Computed values

otherwise H-covered 4H-SiC(0001) with bilayer steps, reaction SiH2(g) → SiH2* (addition to dangling bonds; the Si atom bridges the two sites) at an atom of a step's edge and the lower terrace's nearest (bare C and bare Si), 2.62 nm² cell; HSE06-D3(BJ)//r2SCAN+rVV10 (remark: not checked against measurements; a structure isn't fully relaxed); reaction energy (from the separated reactants to the product) -5.68 eV
gas-phase reaction PF5 → PF4 + F; ωB97M-V//PBE0-D3(BJ); bond dissociation enthalpy at 298 K 541.9 kJ/mol; Gibbs energy of reaction at 298 K and 1 bar 494 kJ/mol; Gibbs energy of reaction at 500 K and 1 bar 461 kJ/mol; Gibbs energy of reaction at 700 K and 1 bar 428 kJ/mol
Rh thermal ALD on Rh(111) (precursor: Rh(C5H4Et)(CO)2, reactant: O$_3$), doses: 10 Pa for 2 s then 100 Pa for 10 s, with 5 s purges; a mean-field microkinetic model on rev-vdW-DF2 (worse than guessing on published processes) (remark: this model missed its lab check; the model has no sink for the precursor's carbon, so any that stays limits growth; rests on which adsorbates are assumed to crowd each other; the precursor may go on decomposing, so the real window may end far lower; the film may be impure; by-products leave only because the model's crowding weakens their binding); lowest temperature of the ALD window (scanned from 50 to 400 °C) 150 °C
N-substituted m-phase ZrO$_2$ (P21/c) with an anion-site N fraction of 3.12% and a compensating O-vacancy fraction of 1.56%, fully relaxed Zr$_{32}$O$_{61}$N$_2$ supercell; HSE06; mean static permittivity (at fixed strain) 19.3; lowest principal static permittivity (at fixed strain) 16.7; middle principal static permittivity (at fixed strain) 20.2; highest principal static permittivity (at fixed strain) 21.2
ligand-exchange pathway from MoBr$_4$ + Al(CH$_3$)$_2$Cl to MoBr$_3$Cl + Al(CH$_3$)$_2$Br in the gas phase; collision-limit rate theory on PBE0-D3(BJ)//ωB97X-D3(BJ) (remark: not checked against measurements; no saddle was found, and the real rate may be far lower); log10 of an upper bound on the rate constant in cm³ molecule⁻¹ s⁻¹ (100 °C, high-pressure limit) -10.1; log10 of an upper bound on the rate constant in cm³ molecule⁻¹ s⁻¹ (200 °C, high-pressure limit) -9.9; log10 of an upper bound on the rate constant in cm³ molecule⁻¹ s⁻¹ (300 °C, high-pressure limit) -9.8; log10 of an upper bound on the rate constant in cm³ molecule⁻¹ s⁻¹ (400 °C, high-pressure limit) -9.7
gaseous AsHBr2, name: dibromoarsine; ωB97X-D3(BJ); zero-point energy 0.279 eV
amorphous InGaZnO4 of low density (5.24 g/cm³), O atom (bonded to 2 In, 1 Ga and 1 Zn; 3.96 Å from the defect) at interstitial H (charge +1; as a hydroxyl; nearest metals Zn at 2.4 Å, In at 2.5 Å, In at 2.7 Å, In at 2.7 Å and Zn at 3.6 Å); r2SCAN (remark: not checked against measurements; a learned potential made the glass; without the cell's charged background, about 0.2 eV higher per unit of positive charge; with the core hole its sign may differ); initial-state O 1s binding-energy shift (relative to its element's mean in the defect-free film) 0.94 eV; initial-state O 1s binding-energy shift (relative to the same atom without the defect) 0.18 eV
Ir_Ti substitutional defect in amorphous Ti$_{35}$Al$_{15}$N$_{50}$, site-averaged; r2SCAN (remark: not checked against measurements; a learned potential made the glass; some hops don't start from their lowest state; sites were chosen for an easy hop of the host's atom); barrier to hop into a neighbouring Ti vacancy 0.66 eV
P-doped silica glass (PSG, atomic P/Si = 1/8, Si$_{32}$P$_4$O$_{74}$ supercell), reaction Si-O + HF → Si-F + H-O of one molecule with one Si-O bond, once the molecule has reacted with one 1.6 Å bond between the attacked Si (bonded to 4 O) and the leaving O (bonded to 2 Si, bond angle 147°), selected for its low transition state; r2SCAN+rVV10 (remark: the glass is a bond-switching model; the molecule splits at another bond first); Bader charge of the attacked Si 3.27 e; Bader charge of the leaving O -1.47 e; Bader charge of the molecule's F -0.86 e; Bader charge of the transferred H 0.67 e
RuLu in Pm-3m; RPBE (remark: not checked against measurements); ballistic conductance per area (across the (001) plane) 0.992 ×10¹⁵ S/m²; ballistic conductance per area (across the (110) plane) 1.10 ×10¹⁵ S/m²; ballistic conductance per area (across the (111) plane) 1.13 ×10¹⁵ S/m²; ballistic conductance per area (mean over all planes) 1.08 ×10¹⁵ S/m²
amorphous Si3N4 with 4.3 NH2 and 4.3 NH per nm², Mo(CO)6 adsorbed on a full inhibitor layer of HCOOH (bound by HCOOH + NH2* → CHO2* + NH3; 4.3 per nm²), 1.16 nm² cell, gas at 10 Pa; transition-state theory on r2SCAN+rVV10 (remark: not checked against measurements; one patch of a glass that a learned potential made; the slab has a lower form; with estimated vibrations); log10 of the equilibrium fractional coverage by the intact molecule, ignoring reactions (250 °C) -7.9
decomposition of surface-bound CH$_3$CN to surface-bound CH$_2$CN and hydrogen adatom on Ni(111); harmonic transition-state theory on optB88-vdW//rev-vdW-DF2 (remark: the same calculation in rev-vdW-DF2 missed its lab check on barriers); log10 of the forward rate constant in s⁻¹ (200 °C) 3.5; log10 of the forward rate constant in s⁻¹ (300 °C) 5.1; log10 of the forward rate constant in s⁻¹ (400 °C) 6.3; log10 of the backward rate constant in s⁻¹ (300 °C, per site at unit coverages) 7.6; log10 of the reaction probability per collision from the gas (300 °C) -0.1
H-covered Si(001)-2×1, strained by +1.5% in its plane, reaction H(g) + H* → H2(g) (abstraction by a radical) at a surface Si atom, cell cross-section 2.44 nm² parallel to the surface; ωB97M-V//r2SCAN+rVV10 with a CCSD(T) cluster correction (remark: not checked against measurements); reaction energy (from the separated reactants to the separated products) -1.06 eV; reaction energy (from the separated reactants to the adsorbed products, before desorption) -1.09 eV; desorption energy of the gaseous product 0.04 eV
krypton–mercury neutral-atom pair in isolation, lowest electronic state found, head-on collision, vs. center-of-mass energy; scalar-relativistic ωB97M-V (remark: not checked against measurements); distance of closest approach (at 1 eV) 2.587 Å; distance of closest approach (at 3 eV) 2.230 Å; distance of closest approach (at 10 eV) 1.848 Å; distance of closest approach (at 30 eV) 1.531 Å; distance of closest approach (at 100 eV) 1.216 Å; distance of closest approach (at 300 eV) 0.962 Å
Ta at the Σ13 (510) symmetric tilt grain boundary about [001] in bcc Mo, segregation site: most compressed Mo, boundary area per solute atom = 0.76 nm²; r2SCAN (remark: this method missed its lab check); segregation energy from a substitutional site in bulk Mo (negative if bound) 0.30 eV
the gas-phase dissociation C2F3 → CF2 + CF, parent molecule: trifluorovinyl radical; r2SCAN-D4//ωB97X-D3(BJ) (remark: not checked against measurements); bond dissociation energy at 0 K 3.17 eV
the gas-phase dissociation InMe(SiMe3) → InMe + SiMe3; ωB97M-V//ωB97X-D3(BJ) (remark: not checked against measurements); bond dissociation energy at 0 K 1.13 eV
argon–barium neutral-atom pair in isolation, lowest-energy state found, with respect to the isolated atoms; scalar-relativistic Hartree-Fock (remark: not checked against measurements); interaction energy (1.2 Å apart) 98.21 eV; interaction energy (1.3 Å apart) 70.87 eV; interaction energy (1.4 Å apart) 51.68 eV; interaction energy (1.5 Å apart) 37.87 eV; interaction energy (1.6 Å apart) 27.74 eV; interaction energy (1.8 Å apart) 15.05 eV
N at the Ir(111)/bcc Ta(110) coincidence interface, A = 0.77 nm² per solute, coincidence lattice of 6:5 surface meshes, azimuthal rotation 19.5°, Ta strained by 0.8% and -1.3%; PBEsol (remark: not checked against measurements; an idealized interface, with no sites tried inside the Ta); segregation energy from an interstitial site in bulk Ir (negative if bound) (most stable site) -4.90 eV
gas-phase reaction SeH(OMe) → Se + MeOH; CCSD(T)//PBE0-D3(BJ) (remark: not checked against measurements; the products need a change of spin); activation enthalpy at 298 K (one step) 162.9 kJ/mol
Nb(110) + 3.3 Cl nm⁻² (terrace), etch step *NbOCl2 + *Cl → NbOCl3(g) (the Nb is an adatom, and takes Cl from the terrace), simulation cell with a 1.23 nm² cross-section parallel to the surface; r2SCAN+rVV10 (remark: the saddle may be that of another motion); Nb-Cl distance at the transition state (a bond that the reaction forms) 3.76 Å; Nb-Cl distance at the transition state (a bond that the reaction breaks, shorter of two) 2.57 Å; Nb-Cl distance at the transition state (a bond that the reaction breaks, longer of two) 3.75 Å; lower bound on the transition state's imaginary frequency 89 cm-1
clean Cu(111), reaction [C5H7O2]* + Hf(MeCp)2Me(OMe) → Me* + [C5H7O2]Hf(MeCp)2(OMe)* (Hf(MeCp)2Me(OMe) = methoxo(methyl)bis(methylcyclopentadienyl)hafnium) at a full inhibitor layer of acetylacetone (enol) (bound by Hacac → C5H7O2* + ½ H2; 2.7 per nm²), 1.48 nm² supercell, gas pressure 10 Pa; transition-state theory on r2SCAN+rVV10 (remark: not checked against measurements; a product has no bond to the surface, and might desorb; from a constrained structure, not a true saddle; the true top may be higher; with estimated vibrations); log10 of the net rate per site in s⁻¹, ignoring competing reactions (150 °C) -6.8; log10 of the net rate per site in s⁻¹, ignoring competing reactions (250 °C) -6.2; log10 of the net rate per site in s⁻¹, ignoring competing reactions (350 °C) -5.7
amorphous indium gallium zinc oxide with an atomic ratio of In:Ga:Zn = 4:2:3, Ga atom (bonded to 5 O; 3.33 Å from the defect) at an O vacancy holding two H (charge +2; as one H on metal and a hydroxyl; the missing O was bonded to 3 In and 1 Zn; nearest metals In at 2.0 Å, Zn at 2.1 Å, In at 2.3 Å, In at 2.7 Å and Ga at 3.1 Å); r2SCAN (remark: such values missed their lab check; a learned potential made the glass); quadrupole coupling C_Q of ⁷¹Ga 11.2 MHz; field-gradient asymmetry η 0.65
O monovacancy with additional H and F near the interface of amorphous InGaZnO$_4$ capped with amorphous SiO$_2$ (model 2), 5.7 Å into the a-SiO$_2$ from interface 1; HSE06 (remark: one site in one model; shallow levels aren't counted); stable charge across the gap of amorphous InGaZnO4 0.00 e